First-principles data

With HSE06 on r2SCAN geometries, we obtain for an O atom (neighbours Ga at 1.83 Å (which has 4 O), Zn at 1.88 Å (3 O), Zn at 1.90 Å (3 O); 3.28 Å from the defect) at an O vacancy (charge 0; the missing O was bonded to 1 In and 2 Zn; nearest metals In at 1.7 Å, Zn at 1.7 Å, Zn at 2.9 Å, Ga at 3.1 Å and Ga at 3.3 Å) in amorphous InGaZnO4 of low density (5.24 g/cm³) (remark: such values missed their lab check; a learned potential made the glass) an oxygen-17 quadrupolar coupling C_Q of 5.68 MHz and an electric-field-gradient (EFG) asymmetry η of 0.18.